Calculated properties

Crystal & System & Theory & Remark & Result \\
\hline
amorphous In-Ga-Zn oxide (In:Ga:Zn = 1:4:1) & In atom (bonded to 6 O; 3.79 Å from the defect) at interstitial H (charge -1; as H on metal; nearest metals In at 1.9 Å, In at 2.0 Å, Zn at 2.8 Å, In at 2.9 Å and Ga at 3.2 Å) & DFT-r2SCAN & such values missed their lab check, which had only other elements; a learned potential made the glass; usually not the lowest form at this charge & ¹¹⁵In quadrupole coupling C_Q (eQV_zz/h) -180 MHz; η$_Q$ 0.62 \\
elemental silicon & Sc$_\text{Si}$, total spin moment of 0 μB in the +1 charge state and 1 μB in the 0 charge state, with a metastable structure in the +1 charge state & DD-r2SCAN & one charge would lose its carrier to a band & (0/+) charge transition level above the VBM -0.04 eV; (0/+) charge transition level below the CBM 1.19 eV \\
ZrO$_2$(-111) (monoclinic phase, bare surface) & etch step *Zr + *OH + HCl(g) → *Zr-Cl + H2O(g) (HCl turning OH into H2O; once the site has reacted with 1 HCl), A = 1.33 nm² per surface cell & HSE06-D3(BJ)//r2SCAN+rVV10 & not checked against measurements; other bonds change too & effective activation energy E$_a$,eff (largest uphill climb from any state to a later one, desorption included) 0.62 eV \\
amorphous Si$_3$N$_4$, surface groups: 4.3 NH$_2$/nm² + 4.3 NH/nm² & reaction [C5H7O2]* + RuO4 → [C5H7O2]O2RuO2* at a full inhibitor layer of acetylacetone (enol) (bound by Hacac + NH2* → C5H7O2* + NH3; 3.4 per nm²), slab cell with a surface area of 1.16 nm² & r2SCAN+rVV10 & one patch of a glass that a learned potential made; the slab has a lower form & shorter of the two reacting C-O distances at the TS 2.10 Å; longer reacting C-O distance at the transition state 2.16 Å \\
gaseous VEtCl3⁻ & anion of: trichloro(ethyl)vanadium & ωB97M-V//ωB97X-D3(BJ) & - & ground-state multiplicity 3 \\
gas-phase conversion of TiCl$_4$ to Ti(SiHCl$_2$)Cl$_3$ via silylation by SiH$_2$Cl$_2$ with release of HCl & - & ωB97X-D3(BJ) & - & length of the reacting Ti–Cl bond in the first reactant 2.16 Å; Ti-Cl Mayer BO (reacting bond, reactant 1) 1.20; first reactant's Hirshfeld charge on titanium 0.42 e; H–Si interatomic distance for the bond undergoing reaction in the second reactant 1.47 Å; H-Si Mayer BO (reacting bond, reactant 2) 0.94 \\
transition state for diffusion of S into the Si-terminated tetragonal MoSi2(112) surface & 1.2 S atoms per nm², between the lowest-energy site up to 2.15 Å below the surface and the lowest-energy site 2.15–4.3 Å below it & rev-vdW-DF2 & the saddle leads to a state with a displaced host atom & maximum atomic displacement d$_{max}$ in the host 1.28 Å; host-lattice strain energy 5.90 eV \\
OH-covered Cu$_2$O(100) (5.6 bridging OH per nm²), a model for native Cu oxide & reaction O-H* + Ru(chd)(CO)3 → O-Ru(CO)3(chd·H)* (Ru(chd)(CO)3 = tricarbonyl(1,3-cyclohexadiene)ruthenium), slab cell with a surface area of 1.43 nm² & r2SCAN+rVV10 & - & bond distance of the new H-C bond in the final state 1.10 Å; bond distance of the new Ru-O bond in the final state 2.15 Å \\
clean w-ZnO(10-10) & reaction Zn* + 2 HCl(g) + 2 NH3(g) → Zn vacancy holding 2 H + ZnCl2(NH3)2(g) at a top Zn atom (originally bonded to 3 O), A = 1.34 nm² per surface cell & rev-vdW-DF2//r2SCAN+rVV10 & not checked against measurements & overall reaction energy, normalised to the number of atoms removed -2.80 eV \\
a-Al$_2$O$_3$ surface at a coverage of 7.2 F atoms per nm² & band of the Al-F stretch of F bonded to Al (the higher in wavenumber of 2 such; one mode per cell), A$_{cell}$ = 1.1 nm² & rev-vdW-DF2 & such values missed their lab check in r2SCAN+rVV10; one small patch, and a learned potential made the glass & band position (harmonic approximation) 874 cm-1 \\
amorphous In-Ga-Zn oxide (In:Ga:Zn = 4:2:3) & O atom (bonded to 2 In, 1 Ga and 1 Zn; 2.79 Å from the defect) at an O vacancy holding two H (charge +2; as one H on metal and a hydroxyl; the missing O was bonded to 4 In; nearest metals In at 2.1 Å, In at 2.3 Å, In at 2.6 Å, In at 2.6 Å and In at 3.3 Å) & HSE06 on r2SCAN geometries & such values missed their lab check; a learned potential made the glass; the sign means little, as η is near 1 & C_Q (e²qQ/h) of ¹⁷O -2.59 MHz \\
amorphous 1:1:4 indium-gallium-zinc oxide & Ga atom (bonded to 4 O at 1.79 to 1.86 Å), non-defective cell, melt-quench realization 4 & DFT-r2SCAN & such values missed their lab check; a learned potential made the glass & C_Q (e²qQ/h) of ⁷¹Ga 13.2 MHz; η$_Q$ 0.56 \\
InP (F-43m) with C on 6.25% of the P sites (1.2×10²¹ cm⁻³) & periodic array of neutral dopants, at the undoped r2SCAN+rVV10 lattice, no spin-orbit coupling & LAK on r2SCAN geometries & the same calculation in HSE06 missed its lab check & computed change in E$_g$ on adding as many holes to the undoped host in jellium 0.018 eV; optical bandgap increase of the undoped host with as many holes in a homogeneous neutralizing background 0.477 eV; optical effective mass of the undoped host with the same number of holes in a jellium background 0.581 m_0; bare plasma energy of the undoped host with the same number of holes in jellium 1.71 eV \\
zinc(II) selenide & Si$_\text{i}$ & DD-RSH-CAM & a lower state may be missing; a charge may not be stable; this method missed its lab check & minimum stable charge state -2 e \\
SiH$_2$Cl$_2$ adsorbed on the (111) face of NiSi terminated by both nickel and silicon and already bearing 2.6 silicon adatoms per square nanometer & lateral cell area: 1.16 nm² & rev-vdW-DF2 & - & d_Cl–Si of the adsorbed species 2.06 Å; d_Si–H of the adsorbed species 1.48 Å \\
NH$_2$⁻ + SiCl(NH$_2$) fragmentation channel in DEA to gaseous SiCl(NH$_2$)$_2$ & - & ωB97M-V//ωB97X-D3(BJ) & not checked against measurements & thermodynamic threshold energy at 0 K 1.69 eV \\